[rVV10] Sb₃Te₂S (P3̄m1, No. 164), Bᵢ⁰ defect, periodic cell with 48 atoms (remark: doubtful): net spin magnetic moment per cell = 0.176 μ_B, maximum local spin moment = 0.028 μ_B
[r2SCAN+D3(BJ)] Ba2BiNbO6 (I4/m), neutral Nb-on-Bi antisite, 40-atom cell: net spin magnetic moment per cell = 2 μ_B, maximum local spin moment = 0.759 μ_B
[DFT (LDA)] Mg2In3GaO8 (R-3m), neutral Mg-on-In antisite, 56-atom cell (remark: doubtful: the moment doesn't fit the electron count, so bands are partly filled on this k-mesh): net spin magnetic moment per cell = 0.832 μ_B, maximum local spin moment = 0.060 μ_B
[DFT-r2SCAN] In₄Al₃As₆Sb (Cm, No. 8), Pb_In defect (site 1 of 4), 1 out of 12 (remark: doubtful): net spin magnetic moment per cell = 0.250 μ_B, maximum local spin moment = 0.035 μ_B
[DFT-PBEsol] γ-lead tetragermanate, Va_Ge⁰ defect (site 1 of 3), periodic cell with 28 atoms: net spin magnetic moment per cell = 0.074 μ_B, maximum local spin moment = 0.239 μ_B
[r2SCAN+rVV10] CuZnP₂O₇ (C2, No. 5), N_O defect (site 1 of 4), 1 out of 28: net spin magnetic moment per cell = 5 μ_B, maximum local spin moment = 0.755 μ_B
[DFT-r2SCAN] FeRhCoGa (F4̄3m, No. 216), Sn_Ga defect, 1 out of 8: net spin magnetic moment per cell = 41 μ_B, maximum local spin moment = 3.257 μ_B
[r2SCAN+D3(BJ)] IGZO (R3m, No. 160), Rh_Ga defect, 1 out of 4: net spin magnetic moment per cell = 2 μ_B, maximum local spin moment = 1.256 μ_B
[DFT-PBEsol] Ba₂BiTaO₆ (R3̄, No. 148), W_Ta defect, 1 out of 4: net spin magnetic moment per cell = 0.998 μ_B, maximum local spin moment = 0.572 μ_B
[DFT-r2SCAN] MnSnF6 (P-1), Mg substituting for Mn, 1 in 4: net spin magnetic moment per cell = 5 μ_B, maximum local spin moment = 4.419 μ_B
[DD-RSH-CAM] HSbS2 (P-1), neutral Sb vacancy, 32-atom cell: net spin magnetic moment per cell = 1 μ_B, maximum local spin moment = 0.185 μ_B
[r2SCAN+rVV10] BiInMn₂O₆ (R3, No. 146), As_Bi defect, 1 out of 4: net spin magnetic moment per cell = 32 μ_B, maximum local spin moment = 3.956 μ_B
[DFT-PBEsol] VCrFeSi (F4̄3m, No. 216), Si_Cr⁰ defect, periodic cell with 32 atoms (remark: doubtful): net spin magnetic moment per cell = 0.007 μ_B
[DFT-PBEsol] HfCrRuAl (F4̄3m, No. 216), Mo_Cr defect, 1 out of 8 (remark: doubtful: the moment doesn't fit the electron count, so bands are partly filled on this k-mesh): net spin magnetic moment per cell = 23.55 μ_B, maximum local spin moment = 2.617 μ_B
[BEEF-vdW] V₂NbMoTe₈ (Pmm2, No. 25), Va_V⁰ defect (site 2 of 2), periodic cell with 24 atoms (remark: doubtful): net spin magnetic moment per cell = 1.792 μ_B
[SCAN+rVV10] AlPSSe₃ (P1, No. 1), I_S defect, 1 out of 8: net spin magnetic moment per cell = 0.998 μ_B, maximum local spin moment = 0.223 μ_B
[DD-PBE0] rock-salt quicklime, Br_O defect, 1 out of 16 (remark: doubtful): net spin magnetic moment per cell = 0.250 μ_B, maximum local spin moment = 0.011 μ_B
[r2SCAN+D3(BJ)] Zn₂GeSiN₄ (I4̄2m, No. 121), C_N defect, 1 out of 16 (remark: doubtful): net spin magnetic moment per cell = 1 μ_B, maximum local spin moment = 0.387 μ_B
[DFT-PBEsol] NaLiY₂F₈ (Cmcm, No. 63), Liᵢ⁰ defect, periodic cell with 24 atoms (remark: doubtful: two programs disagree under PBEsol): net spin magnetic moment per cell = 1 μ_B
[WC] double perovskite strontium aluminum niobate, Ga_Nb defect, 1 out of 4 (remark: doubtful: the moment doesn't fit the electron count, so bands are partly filled on this k-mesh): net spin magnetic moment per cell = 1.307 μ_B, maximum local spin moment = 0.099 μ_B
[DFT-PBEsol] TiMnIrSn (F4̄3m, No. 216), Sn_Mn⁰ defect, periodic cell with 32 atoms (remark: doubtful: the moment doesn't fit the electron count, so bands are partly filled on this k-mesh): net spin magnetic moment per cell = 0.778 μ_B, maximum local spin moment = 0.157 μ_B
[DFT-PBEsol] Sc₃BPb (R3̄m, No. 166), Mg_Pb defect, 1 out of 7 (remark: doubtful): net spin magnetic moment per cell = 0.443 μ_B, maximum local spin moment = 0.016 μ_B
[DFT-r2SCAN] CsHgAlF₆ (P312, No. 149), Fᵢ⁰ defect, periodic cell with 27 atoms: net spin magnetic moment per cell = 1 μ_B, maximum local spin moment = 0.380 μ_B
[DFT-r2SCAN] KLaTi₂O₆ (P4/mmm, No. 123), N_O defect (site 3 of 3), 1 out of 24: net spin magnetic moment per cell = 1.001 μ_B, maximum local spin moment = 0.524 μ_B